| Compound | Symmetry | Method | Bulk modulus [GPa] |
|---|---|---|---|
| FeCo11 | P-62m | r²SCAN | 217 |
| Rb2Ga2O(BO3)2 | P21/c | r²SCAN | 37 |
| Sc2Hf5O13 | P-1 | r²SCAN+rVV10 | 228 |
| HfZrGe2SbTe | P4/nmm | r²SCAN+rVV10 | 65 |